With PET-OMAD-S (machine-learned potential), we obtain for a scandium-for-calcium substitution (Sc_Ca) in Pd4CaP2 (space group P42/mnm, no. 136) (on 1 of 4 sublattice sites) a substitution energy of 0.05 eV.
With r²SCAN, we obtain for a tin-for-magnesium substitution (Sn_Mg) (11-fold site) in CuAg2Mg4 (space group R-3m, no. 166) (on 1 of 16 sublattice sites) a substitution energy of -0.14 eV.
With r²SCAN, we obtain for a lead-for-arsenic substitution (Pb_As) in Zr4C2SbAs (space group P-6m2, no. 187) (on 1 of 4 sublattice sites) a substitution energy of 2.50 eV.
With PBEsol, we obtain for a cadmium-for-indium substitution (Cd_In) (next to 8 In and 4 Y) in In6ScY (space group P4/mmm, no. 123) (on 1 of 24 sublattice sites) a substitution energy of 0.10 eV.
With HSE06, we obtain for P substituting for Sb in CuSbSnS4 (space group Imma) (1 in 4) (remark: doubtful: it includes the strain energy of another functional's geometry) a substitution energy of 0.67 eV.
Calculations on a selenium-for-oxygen substitution (Se_O) (6-fold site) in Cd2CaCs2O4 (space group C2/m, no. 12) (on 1 of 12 sublattice sites) with HSE06 yield a substitution energy of 1.16 eV.
With r2SCAN+SOC, we obtain for a nitrogen-for-carbon substitution (N_C) in Zn2Ru2YC (space group P4/mmm, no. 123) (on 1 of 4 sublattice sites) (remark: doubtful: it includes the strain energy of another functional's geometry) a substitution energy of -0.39 eV.
Calculations on a tellurium-for-antimony substitution (Te_Sb) in AlGa2PSb2 (space group Cm, no. 8) (on 1 of 10 sublattice sites) with r²SCAN (remark: doubtful) yield a substitution energy of 0.51 eV.
Calculations on a rhodium-for-cobalt substitution (Rh_Co) in a sheet of AlCoCl6 (on 1 of 4 sublattice sites) with PBEsol yield a substitution energy of -0.14 eV.
Calculations on a sulfur-for-phosphorus substitution (S_P) (next to 3 Al and 1 In) in Al5InP6 (space group C222, no. 21) (on 1 of 12 sublattice sites) with HSE06 (remark: doubtful: it includes the strain energy of another functional's geometry) yield a substitution energy of 0.58 eV.
With SevenNet-l3i5 (machine-learned potential), we obtain for a silicon-for-oxygen substitution (Si_O) (4-fold site) in PbO2 (space group Pnma, no. 62) (on 1 of 16 sublattice sites) a substitution energy of -4.74 eV.
With optB88-vdW, we obtain for Al substituting for Cd (next to 2 Se and 2 Te) in MgCd2SeTe2 (space group Imm2) (1 in 10) (remark: doubtful: it includes the strain energy of another functional's geometry) a substitution energy of 0.47 eV.
Calculations on an arsenic-for-bismuth substitution (As_Bi) in Bi2FeO6 (space group P42/mnm, no. 136) (on 1 of 8 sublattice sites) with GAM (remark: doubtful: it includes the strain energy of another functional's geometry) yield a substitution energy of -0.15 eV.
Calculations on a hafnium-for-zirconium substitution (Hf_Zr) in Zr6C2N (space group P-31m, no. 162) (on 1 of 18 sublattice sites) with r2SCAN+SOC (remark: doubtful: it includes the strain energy of another functional's geometry) yield a substitution energy of -0.07 eV.
With SOGGA, we obtain for a lanthanum-for-barium substitution (La_Ba) in InMg6Ba2 (space group C2/m, no. 12) (on 1 of 8 sublattice sites) (remark: doubtful: it includes the strain energy of another functional's geometry) a substitution energy of 0.16 eV.
With LDA, we obtain for Sb substituting for Ta in TaWN (space group P4/nmm) (1 in 8) (remark: doubtful: it includes the strain energy of another functional's geometry) a substitution energy of 5.23 eV.
With HSE06, we obtain for a gallium-for-mercury substitution (Ga_Hg) in Zn2HgSSe2 (space group P3m1, no. 156) (on 1 of 4 sublattice sites) (remark: doubtful: it includes the strain energy of another functional's geometry) a substitution energy of 0.07 eV.
Calculations on Bi substituting for Cu in Cu2SnTe3 (space group Cm) (1 in 10) with GAM (remark: doubtful: it includes the strain energy of another functional's geometry) yield a substitution energy of 1.01 eV.
With PET-OMat-S (machine-learned potential), we obtain for Au substituting for Pt in HfIrPtNi (space group Pmmm) (1 in 8) a substitution energy of 0.87 eV.
With r2SCAN+rVV10, we obtain for a nitrogen-for-sulfur substitution (N_S) (site 4 of 4) in MnY2S4 (space group Cmc21, no. 36) (on 1 of 16 sublattice sites) (remark: not the ground state; doubtful: it includes the strain energy of another functional's geometry) a substitution energy of 2.41 eV.
With r²SCAN, we obtain for a titanium-for-aluminum substitution (Ti_Al) (site 2 of 3) in Al3Ga3In2P8 (space group Pm, no. 6) (on 1 of 6 sublattice sites) a substitution energy of 0.73 eV.
With r²SCAN, we obtain for Sn substituting for As (6-fold site) in La2PtAs2 (space group P63/mmc) (1 in 12) a substitution energy of 2.48 eV.
With PET-MAD-S 1.6 (machine-learned potential), we obtain for a vanadium-for-tantalum substitution in theta-TaN (on 1 of 18 sublattice sites) a substitution energy of -0.17 eV.
Calculations on a silver-for-gold substitution (Ag_Au) in GaAu2Ba5 (space group Fmmm, no. 69) (on 1 of 8 sublattice sites) with HSE06 (remark: doubtful: it includes the strain energy of another functional's geometry) yield a substitution energy of 0.96 eV.
With r²SCAN, we obtain for a sodium-for-zirconium substitution (Na_Zr) in VTi2Zr2N5 (space group R-3m, no. 166) (on 1 of 8 sublattice sites) (remark: doubtful: the cells may differ in a second way, such as a distortion that only some of them made, so their differences needn't come from the stated change) a substitution energy of 1.66 eV.
With PBEsol, we obtain for a bismuth-for-tellurium substitution (Bi_Te) (site 2 of 4) in Cu6BaSeTe6 (space group P2, no. 3) (on 1 of 12 sublattice sites) a substitution energy of 0.86 eV.
Calculations on a boron-for-gallium substitution (B_Ga) in ZnGaInO4 (space group R3m, no. 160) (on 1 of 4 sublattice sites) with r²SCAN yield a substitution energy of 1.38 eV.
Calculations on Te substituting for Se in 2H-NbSe2 (space group P63/mmc) (1 in 16) with SevenNet-l3i5 (machine-learned potential) (remark: doubtful: it includes the strain energy of another functional's geometry) yield a substitution energy of 0.63 eV.
Calculations on a nickel-for-cobalt substitution (Ni_Co) in AgCo4Hf (space group F-43m, no. 216) (on 1 of 16 sublattice sites) with HSE06 yield a substitution energy of -0.27 eV.
With HSE06, we obtain for a lithium-for-iron substitution (Li_Fe) in L12 Fe3Ge (on 1 of 24 sublattice sites) (remark: doubtful) a substitution energy of 0.13 eV.
With BEEF-vdW, we obtain for Ag substituting for Sn in SnZrCl6 (space group R-3) (1 in 4) a substitution energy of 2.58 eV.
Calculations on a germanium-for-gallium substitution (Ge_Ga) (site 4 of 5) in AlGa5P2As4 (space group Pmm2, no. 25) (on 1 of 10 sublattice sites) with PET-OMAD-S+D3(BJ) (machine-learned potential) yield a substitution energy of 0.93 eV.